Dy3Sc2S7 in C2/m, No. 12 by DFT-r2SCAN → K0 88 GPa
LaIr4Sn6 in I-42m, No. 121 by DFT-r2SCAN → K0 133 GPa
La2Ni2SbAs in P-6m2, No. 187 by DFT-r2SCAN → K0 94 GPa
InB4O7 in Pmn21 by DFT-r2SCAN → K0 144 GPa
Ba2Ge5N8 in Pmn2_1, No. 31 by DFT-r2SCAN → K0 133 GPa
FeV3O8 in P-1 by r²SCAN+U → K0 163 GPa
Pt3Sn2Ge2 in C2/m, No. 12 by DFT-r2SCAN → K0 117 GPa
InF4 in C2/m, No. 12 by r²SCAN+rVV10 → K0 21 GPa